At the r2SCAN molecular dynamics level, the recoil ejection of SiO from the surface of bare β-Si3N4(10-10) after 2 N → 3 O substitution at 3.0 nm⁻² (kick along the outward normal to the group SiO as a whole with ligands that it shared with its neighbours, which has 1 Si-N, 2 Si-O and 1 O-Si bonds to the surface and whose Si lies 1.04 Å below the highest atom, 1.32 nm² cell at 0 K, one trajectory after a recoil of 20.83 eV) shows an upward displacement of the SiO after 5.82 fs of 0.53 Å, an upward displacement of the SiO after 12.78 fs of 1.05 Å, an upward displacement of the SiO after 20.83 fs of 1.52 Å, an upward displacement of the SiO after 32.38 fs of 2.04 Å, an upward displacement of the SiO after 46.4 fs of 2.54 Å and an upward displacement of the SiO after 63.45 fs of 3.04 Å.